DFT results

At the r2SCAN meta-GGA level, Mn on Hf's site in monoclinic HfO2 (P21/c) shows a Mn–O nearest-neighbour bond length for charge +1 of 1.86 Å and a Mn displacement from the ideal lattice site, charge state +1 of 0.31 Å.

According to DD-RSH-CAM, a Mn interstitial defect in ZnInGaO4 (indium gallium zinc oxide) (R3m) (remark: this charge state isn't settled) has a Mn–O nearest-neighbour bond length for charge +2 of 2.08 Å.